LaAg3Sb2 in P-3m1 by PBEsol => volume 22.7 A^3/atom
Ta4MoCr in P4/mmm by PET-OMat-S (machine-learned potential) => volume 16.7 A^3/atom
Au2Rh2Ge2Se7S in Cm, no. 8 by HSE06 => volume 21.0 A^3/atom
Pb2Sn4S4TeSe in Cm, no. 8 by PBEsol => volume 27.4 A^3/atom
NbMoWPt2Si6 in Cm, no. 8 by r2SCAN+SOC => volume 14.4 A^3/atom
Cu3AgBi2O6 in P21/c, no. 14 by SevenNet-0 (machine-learned potential) => volume 14.2 A^3/atom
Rh2ZnB in P21/m, no. 11 by r²SCAN => volume 11.8 A^3/atom
Mg2PdAu3Zn10 in Cm, no. 8 by HSE06 => volume 16.4 A^3/atom